Calculated properties

B33 HfNi by DFT (PBEsol) -> density of states within about 0.2 eV of the Fermi level 0.634 states/eV per atom, mean Fermi velocity 3.289 10⁵ m/s
RbFe2Bi2 (I4/mmm, No. 139) by r2SCAN meta-GGA -> density of states within about 0.4 eV of the Fermi level 0.450 states/eV per atom, spin polarisation near the Fermi level -22.65 %, largest spin moment on one atom 2.711 μB
Cd2Hg2SeTe3 (R3m, No. 160) by r²SCAN+D3(BJ) -> calculated band gap 0.00 eV
TiCoSi (P-62m, No. 189) by DFT (PBEsol) -> lattice constant a 5.956 Å, lattice constant c 3.681 Å, density 5.943 g/cm³, mean distance to the nearest neighbour 2.390 Å, shortest distance between two atoms 2.305 Å
YIn3O6 (Pm) by DFT (PBEsol) (remark: doubtful: the cell and its end members may not have kept one structure) -> energy of mixing from Y2O3 and In2O3 in the P21/m structure 2.290 meV/atom
(100)-oriented Sc2InAl2N5 surface (C2/m, No. 12), 4.4 Å slab by DFT (PBEsol) -> surface energy 3.10 J/m²
(110)-oriented beta-NiMn surface, 6.1 Å slab by revPBE -> work function 4.27 eV
SnPtS4 (P2/m), sheet, 2 layers by vdW-DF-cx -> ionization potential 6.14 eV
CaMgRh4O8 (F-43m) by r2SCAN meta-GGA (remark: doubtful: it includes the strain energy of another functional's geometry) -> formation energy -1.46 eV per atom
diamond (carbon), neutral Li_i, 32-site supercell, all Δμ = 0 relative to the elemental phases by DFT (PBE) -> formation energy 8.31 eV
(110)-oriented indium surface (I4/mmm, No. 139), 4.9 Å slab by DFT-LDA -> work function 4.14 eV [lab value: In (tetragonal, I4/mmm): work function = 4.12 eV]
(10-10)-oriented wurtzite boron nitride surface, 13.2 Å slab by non-SCC DFTB+LJ (tight binding) -> surface energy 1.16 J/m²
C16 Zr2Fe, Co_Fe, substituted fraction x = 1/8 by r²SCAN+rVV10 -> density of states within about 0.4 eV of the Fermi level 0.955 states/eV per atom
YScInN3 (P3m1, No. 156), Zr_Sc, substituted fraction x = 1/4 by vdW-DF -> calculated widest gap near the Fermi level 1.080 eV, calculated gap between filled and empty levels 0.000 eV
IrV, slab cut parallel to the (110) plane, ~8 Å thick, outermost Ir replaced by Rh by DFT (PBE) -> density of states within about 0.2 eV of the Fermi level 1.240 states/eV per atom, largest spin moment on one atom 0.001 μB
tetragonal germania, Bi_Ge, substituted fraction x = 1/8 by DFT (PBE) -> lattice constant a 4.596 Å, lattice constant c 2.991 Å, mean distance from the doped site to its 6 nearest neighbours 2.152 Å, change in volume per atom 7.976 %